Computed values

- amorphous In-Ga-Zn oxide (In:Ga:Zn = 2:1:3), In atom (bonded to 5 O; 2.51 Å from the defect) (the lower in shift of 2 such) at interstitial H (charge -1; as H on metal; nearest metals In at 1.9 Å, In at 2.5 Å, In at 2.5 Å, Zn at 2.5 Å and Ga at 2.7 Å): r2SCAN (remark: not checked against measurements; a learned potential made the glass; usually not the lowest form at this charge; without the cell's charged background, about 0.2 eV higher per unit of positive charge; with the core hole its sign may differ) initial-state contribution to the In 1s binding energy shift from the average over In atoms in the defect-free film -0.15 eV, initial-state In 1s core-level binding energy shift relative to the same atom in the defect-free structure -0.05 eV
- hydrogenated a-SiC containing 42 atom % H (Si40C44H60 supercell), reaction Si-C + HCl → Si-Cl + H-C of one molecule with one Si-C bond, reacting bond 1.88 Å long, chosen for a low transition-state energy, attacked atom Si bonded to 3 C and 1 Si, leaving atom C bonded to 2 H and 2 Si, angles 111°, 111° and 112° to the bond: r2SCAN+rVV10 (remark: the glass is a bond-switching model) calculated Eg(Γ) before the molecule arrives 2.92 eV, calculated zone-centre energy gap of the cell before the neighbouring molecule reacts 2.94 eV, calculated Γ-point band gap of the cell at the transition state 2.78 eV, calculated supercell band gap at Γ in the product state 2.91 eV
- HfO2 (hafnium(IV) oxide) (No. 29), Si–O defect pair (Si_Hf–O_i), charge -1, spin 1/2, about C1 symmetry, nucleus: Si with 6 O at 1.75 to 2.00 Å, part of the defect, 1.76 Å from the atom with the most spin: PBEsol on HSE06 geometries (remark: this charge is never the stable one; the electron may be partly the host's own; the isotropic part lacks core polarization) isotropic hyperfine interaction with the ²⁹Si nucleus 15.6 MHz, ²⁹Si dipolar hyperfine coupling T (A∥ = a_iso + 2T) -0.88 MHz
- amorphous In-Zn oxide (In:Zn = 1:5), O atom (of a hydroxyl; neighbours Zn at 1.99 Å (which has 5 O), Zn at 2.03 Å (4 O), Zn at 2.15 Å (5 O); H at 0.967 Å; 0.97 Å from the defect) at interstitial H (charge +1; as a hydroxyl; nearest metals Zn at 2.2 Å, Zn at 2.3 Å, Zn at 2.5 Å, Zn at 2.8 Å and Zn at 2.9 Å), 1 eV broadening, energy scale calibrated to ZnO's measured peak: r2SCAN with a full core hole (remark: such values missed their lab check; a learned potential made the glass) O K-edge XAS peak position (5th of 5 peaks) 546.0 eV